Computed values

DFT-r2SCAN gives Mn2Pd3Pt4 (space group C2/m) (remark: metallic, and in good metals electrons carry most of the heat) a B/G ratio of 2.74, a longitudinal elastic wave velocity (vl) of 4.43 km/s, a shear-wave speed cs of 2.20 km/s, an average sound speed v_avg of 2.47 km/s, a Debye temperature of 298 K and a minimum lattice contribution to the thermal conductivity of 0.81 W/(m·K). DFT-r2SCAN gives LiY2AlO (space group P4/mmm) a density of states at the Fermi energy of 0.16 per eV per atom. DFT-r2SCAN gives Mg2Ag3Au3 (space group Immm) an interband contribution to ε2 at 3 eV of 5.0 and an interband contribution to ε2 at 5 eV of 4.1. DFT-r2SCAN predicts that Ba2CdGa7 (space group P-4m2) has a n(Ga 4p) per atom summed over filled states of 2.4 and a gallium 4p band centre (filled states only, Fermi level at zero) of -2.98 eV. r2SCAN shifted to the HSE06 gap predicts that Zr2ON2 (space group Pnma) has a na(589 nm) of 3.68, an index of refraction for b-polarized light (589 nm) of 4.11 and a refractive index for 589 nm light polarised parallel to the c-axis of 3.52. DFT-r2SCAN gives Y3Cu4Zn2 (space group Amm2) a formation energy of -0.3 eV per atom. r2SCAN+rVV10 predicts that Pd(NO3)2·2H2O (space group P21/c) has a C46 of 3.6 GPa. DFT-r2SCAN predicts that LaMgIn6 (space group P4/mmm) has a C11 of 58.0 GPa, a C12 of 47.1 GPa, a C13 of 40.2 GPa, a C33 of 68.9 GPa, a C44 of 18.1 GPa and a C66 of 2.2 GPa. DFT-r2SCAN gives V6Au2CN (space group P4/mmm) an electric field gradient (EFG) Vzz at carbon nuclei of -0.14 ×10²¹ V/m², an asymmetry parameter of the electric field gradient at C of 0.15, an electric field gradient (EFG) Vzz at nitrogen nuclei of -0.29 ×10²¹ V/m², an asymmetry parameter of the electric field gradient at N of 0.33, an unsigned quadrupole coupling constant (QCC) of N of 0.141 MHz and a highest pure quadrupole resonance frequency of nitrogen of 0.118 MHz. DFT-r2SCAN gives Ti5WC6 (space group C2/m) an average Bader volume of Ti of 7.8 Å3, an average Bader volume of W of 11.1 Å3 and an average Bader volume of C of 11.9 Å3. r2SCAN+rVV10 gives Cs2RbAlCl6 (space group Fm-3m) a formation energy of -2.2 eV per atom. DFT-r2SCAN predicts that InZr4N3 (space group P63/mmc) has a C11 of 339 GPa, a C12 of 105 GPa, a C13 of 118 GPa, a C33 of 297 GPa and a C44 of 120 GPa. DFT-r2SCAN predicts that EuAu2AlSi (space group P4/nmm) has a PDOS(EF) of europium 5d orbitals per eV per atom of Eu of 0.43, a PDOS(EF) of europium 4f orbitals per eV per atom of Eu of 0.93, a PDOS(EF) of gold 5d orbitals per eV per atom of Au of 0.090, a PDOS(EF) of aluminum 3p orbitals per eV per atom of Al of 0.32 and a PDOS(EF) of silicon 3p orbitals per eV per atom of Si of 0.37. DFT-r2SCAN predicts that CaCdPH (space group P63mc) has a formation energy of -0.7 eV per atom. r2SCAN+U predicts that CaCuMg6O8 (space group P4/mmm) has a Mg–O nearest-neighbor distance of 1.99 angstrom, a Cu–O nearest-neighbor distance of 2.09 angstrom and a Ca–O nearest-neighbor distance of 2.17 angstrom. r2SCAN with spin–orbit coupling predicts that C12H14O6 (space group C2221) has a valence-band spin splitting Δv of 0.00 meV and a SOC-induced conduction-band spin splitting of 1 meV.